Calculated properties

initially bare 4H-SiC(112̄0) after adsorption of 7.5 F per nm², 1.07 nm² surface cell
functional: r2SCAN+rVV10
mean Bader charge before the modification (surface Si bonded to 1 F of the added atoms): 2.75 e
mean Bader charge after the modification (surface Si bonded to 1 F of the added atoms): 3.07 e
mean length of the intact back bonds to C before the modification (surface Si bonded to 1 F of the added atoms): 1.792 Å
mean length of the intact back bonds to C after the modification (surface Si bonded to 1 F of the added atoms): 1.848 Å

amorphous oxide with a metal composition of In:Ga:Zn = 1:1:2, Zn atom (bonded to 4 O; 2.51 Å from the defect) at interstitial H (charge +1; as a hydroxyl; nearest metals Zn at 2.5 Å, Zn at 2.5 Å, In at 2.7 Å, In at 2.7 Å and In at 2.7 Å)
functional: r2SCAN
remark: such values missed their lab check; a learned potential made the glass; includes a lasting rearrangement of the glass
quadrupole coupling C_Q of ⁶⁷Zn: -31.2 MHz
field-gradient asymmetry η: 0.45

gaseous Ru(CO)3(PF3), name: tricarbonyl(trifluorophosphine)ruthenium
functional: binary-encounter-Bethe (BEB) theory on G0W0 levels//ωB97X-D3(BJ)
remark: not checked against measurements
peak total electron-impact ionization cross section: 20.8 Å²
electron energy at the peak of the ionization cross section: 94 eV

gas-phase silylation reaction WOF₄ + SiHCl₃ → WO(SiCl₃)F₃ + HF
functional: CCSD(T)//ωB97X-D3(BJ) (ωB97X-V for some structures)
remark: not checked against measurements; its basis overbinds saddles with such heavy atoms, so the barrier is probably too low
activation enthalpy at 298 K (from separated reactants, singlet path): 207.7 kJ/mol

interstitial H in amorphous In-Hf-Zn oxide (In:Hf:Zn = 3:1:2), 145-atom sample no. 6
functional: DD-PBE0 + transition-state theory with r2SCAN prefactors
remark: a learned potential made the glass; the activation energy is too high, to judge by measurements on In-Ga-Zn oxides; corrected for the glass's own relaxation
activation energy of the defect's diffusivity (charge +1, 100 to 400 °C): 1.67 eV
log10 of the diffusivity's Arrhenius prefactor in cm²/s (charge +1, 100 to 400 °C): -0.9

vitreous Nb₂O₅, reaction Nb-O + HBr → Nb-Br + H-O of one molecule with one Nb-O bond, breaking one 3.39 Å bond, chosen for its low saddle-point energy, between an attacked Nb with 5 O ligands and a leaving O linking 2 Nb at 113° and 134° to the bond
functional: PBE0-D3(BJ) on r2SCAN+rVV10 geometries
remark: a learned potential made the glass
calculated gap of the cell at Γ (before the molecule comes): 5.05 eV

hydroxylated α-cristobalite SiO₂(101) (single silanols, 4.9 OH/nm²), C atom (in a molecule with no bond to the surface; bonded to 3 H and O; one of 3 alike) of intact adsorbed SiMe(OMe)3, adsorbed at a surface density of 0.61 × 10¹⁴ per cm²
functional: r2SCAN ΔSCF on r2SCAN+rVV10 geometries
remark: its lab check passed, but had no case like this
core-level C 1s binding energy (from the vacuum level of the adsorbate-free surface, calibrated to one measured line): 292.58 eV

rutile GeO₂ (space group P4₂/mnm), point defect Sc_Ge, most stable configuration of each charge state
functional: HSEsol
remark: not checked against measurements
lowest principal value of the elastic dipole (positive if it expands the crystal) (charge -1, Fermi level at the valence band top): 8.9 eV
middle principal value of the elastic dipole (positive if it expands the crystal) (charge -1, Fermi level at the valence band top): 18.3 eV
highest principal value of the elastic dipole (positive if it expands the crystal) (charge -1, Fermi level at the valence band top): 18.5 eV